| crystal | space group | system | theory | result |
|---|---|---|---|---|
| ordered Ga0.5Al0.5P0.375As0.625 | Pm | +1.6% uniaxial deformation along [010] | DFT-PBEsol | maximum first-shell P–neighbour separation r_max 2.404 Å; mean strain normal to the load axis -0.382 % |
| Al3PAs2 | Cmc21 | - | DFT-PBEsol | maximum first-shell P–neighbour separation r_max 2.384 Å |
| Al6P2As3Sb | Cm | +0.8% uniaxial strain along [001] | DFT-PBE | maximum first-shell P–neighbour separation r_max 2.429 Å; mean strain normal to the load axis -0.149 % |
| ordered NbAs0.25P0.75 | Pmm2 | -1.5% uniaxial deformation along [010] | DFT-PBEsol | maximum first-shell P–neighbour separation r_max 2.530 Å; mean strain normal to the load axis 0.522 % |
| P | Cmce | +1.6% biaxial strain in the (010) plane | PBE+D3(BJ) | maximum first-shell P–neighbour separation r_max 2.251 Å; (010) out-of-plane strain -0.103 % |
| V5P4Br4 | Cm | (001) biaxial strain, ε = -1% | DFT-PBE | maximum first-shell P–neighbour separation r_max 2.621 Å; (001) out-of-plane strain 0.482 % |
| ordered In0.5Ga0.5P0.5As0.5 | Pmm2 | (100) biaxial strain, ε = +1% | DFT-PBE | maximum first-shell P–neighbour separation r_max 2.589 Å; (100) out-of-plane strain -0.548 % |
| ordered Ta0.5Nb0.5P | Pmm2 | +1% uniaxial deformation along [100] | DFT-PBEsol | maximum first-shell P–neighbour separation r_max 2.525 Å; mean strain normal to the load axis -0.262 % |
| ZnP2O6 | Cc | -0.5% uniaxial deformation along [010] | DFT-PBEsol | maximum first-shell P–neighbour separation r_max 1.616 Å; mean strain normal to the load axis 0.106 % |
| ordered GaP0.875Sb0.125 | Cm | +1.5% uniaxial deformation along [010] | DFT-PBE | maximum first-shell P–neighbour separation r_max 2.447 Å; mean strain normal to the load axis -0.302 % |
| AlIn2PSb2 | Cm | (001) biaxial strain, ε = -0.8% | DFT-PBE | maximum first-shell P–neighbour separation r_max 2.649 Å; (001) out-of-plane strain 0.716 % |
| ordered Ga0.5Al0.5P0.5As0.5 | Pmm2 | (001) biaxial strain, ε = +1% | DFT-PBEsol | maximum first-shell P–neighbour separation r_max 2.390 Å; (001) out-of-plane strain -0.977 % |
| Al12As9SbP2 | Pm | +1.2% biaxial strain in the (010) plane | DFT-PBE | maximum first-shell P–neighbour separation r_max 2.431 Å; (010) out-of-plane strain -0.662 % |
| ordered In0.75Ga0.25P | Cm | (001) biaxial strain, ε = +1.5% | DFT-PBE | maximum first-shell P–neighbour separation r_max 2.612 Å; (001) out-of-plane strain -1.166 % |
| AlGa3In2P6 | Cm | (100) biaxial strain, ε = +1.6% | DFT-PBEsol | maximum first-shell P–neighbour separation r_max 2.558 Å; (100) out-of-plane strain -1.008 % |
| monoclinic WP2 | - | under an applied pressure of 4.5 GPa | DFT-r2SCAN | maximum first-shell P–neighbour separation r_max 2.740 Å; volumetric change -2.191 % |